DFT results

crystal	system	method	remark	smallest bond length d(Ni–C) [angstrom]	max. Ni-C bond distance [angstrom]	d_min(Ni_ads–Mo_surf) [angstrom]	longest Ni–Mo bond length to the surface [angstrom]	perpendicular height above the outermost heavy atom of the adsorbate-free substrate [angstrom]
Mo(110) (clean surface)	Ni atom (bonded to 3 C, and to 4 Mo of the surface) of intact adsorbed NiCp2, coverage 0.89 per nm²	r2SCAN+rVV10	partly dissociated, with a bond stretched by over 18%; at best metastable, as a reacted form is lower	1.97	2.11	2.38	2.84	1.8